DFT results

According to DFT (r2SCAN), HfNb2Mo (#216) has a B0 of 172 GPa.